DFT results

## NbWSe<sub>2</sub>Te<sub>2</sub> (P3m1), Mo substitutional on W, 1 in 4
optB88-vdW results
remark: doubtful
electronic DOS in a window of about ±0.4 eV centered on the Fermi energy: 0.455 states/eV per atom

## O3-type NaRuO<sub>2</sub>(11-20), 4.7 Å film
DFT (PBE) results
average nearest-neighbor distance: 2.061 Å
film thickness measured between the outermost atomic centers: 3.691 Å
shortest nearest-neighbor distance: 1.945 Å

## potassium aluminum tetrafluoride(100) (I-4m2), 14.6 Å film
HSE06@PBE results
VBM depth below vacuum: 10.75 eV

## Sn<sub>2</sub>S<sub>3</sub>Te (Ima2), N substitutional on S (site 1 of 2), 1 in 12
r2SCAN+D3(BJ) results
remark: doubtful: it includes the strain energy of another functional's geometry
substitution energy E<sub>sub</sub>: 2.37 eV

## SnS2 (I41/amd), P substituting for S, 1 in 16
DFT (PBEsol) results
a: 7.329 Å
cell length c: 10.40 Å
average nearest-neighbor distance at the 3-coordinate dopant site: 2.587 Å
volume change per atom: 0.579 %

## trigonal tellurium(10-11) (P3<sub>1</sub>21), 9.5 Å film
hybrid DFT (HSE06) results
electron affinity (EA): 4.43 eV
experiment: Te (P3121): electron affinity = 4.6 eV

## TlIn<sub>2</sub>P<sub>3</sub>(11-20) (P3m1), 8.4 Å film
DFT (PBEsol) results
surface energy per unit area: 0.60 J m⁻²

## Rb<sub>3</sub>NbO<sub>8</sub> (I-42m), N substitutional on O (site 1 of 2), 1 in 16
HSE06@PBE results
calculated widest gap in the density of states around E<sub>F</sub>: 3.232 eV
calculated E<sub>LUMO</sub> − E<sub>HOMO</sub>: 3.232 eV
net spin magnetic moment per cell: 1 μB
maximum spin magnetic moment on a single atom: 0.249 μB

## Al<sub>2</sub>AsSb(11-20) (R3m), 8.4 Å film
hybrid DFT (HSE06) results
VBM depth below vacuum: 5.48 eV

## Ni<sub>2</sub>GeSi(001) (P2<sub>1</sub>/m), 5.7 Å film
DFT (PBEsol) results
electronic DOS in a window of about ±0.2 eV centered on the Fermi energy: 0.510 states/eV per atom

## SnGe (P3m1)
DFT-LDA results
a: 4.264 Å
cell length c: 14.03 Å

## K<sub>2</sub>TaNbO<sub>6</sub> (Fm-3m)
SevenNet-0+D3(BJ) (machine-learned potential) results
enthalpy of formation: -2.65 eV/atom

## 4H-silicon carbide (P6<sub>3</sub>mc), neutral C vacancy (site 1 of 2), 32-atom cell, C-rich
DFT-LDA results
remark: doubtful: it includes the strain energy of another functional's geometry
ΔE<sub>f</sub>: 4.19 eV

## Al<sub>3</sub>PAs<sub>2</sub>(100) (I-4m2), 4.0 Å film
DFT (r2SCAN) results
remark: doubtful
film thickness measured between the outermost atomic centers: 2.950 Å

## In<sub>5</sub>P<sub>4</sub>As (I-4m2)
MACE-MPA-0+D3(BJ) (machine-learned potential) results
remark: without LO-TO splitting
highest Γ-point phonon frequency: 329 cm⁻¹

## MnFePtNi9 (P4mm)
DFT (PBE) results
atomic volume: 11.6 A^3/atom